Calculated properties

AlH(CH3)2* → Al(CH3)2* + H* step on an Al3Sc(111) slab with Al/Sc termination and 2.5 Me-amd per nm² already adsorbed, 2.03 nm² cell, Me-amd: N,N'-dimethylacetamidinate by RPBE//rev-vdW-DF2 (remark: the clean surface was searched harder than the layer; the clean surface's cell may differ in width) -> energy of the transition state less that on the clean surface, both relative to the gas 1.46 eV
the reaction MoF6* → MoF5* + F* on Mo(110) precovered with 14.3 Al per nm², 1.12 nm² cell by r2SCAN+rVV10//rev-vdW-DF2 (remark: the same calculation in rev-vdW-DF2 missed its lab check on clean surfaces' barriers; the saddle is mainly another motion than the bond's breaking; the clean surface's value is doubtful; it binds differently on the clean surface) -> energy of the transition state less that on the clean surface, both relative to the gas -1.31 eV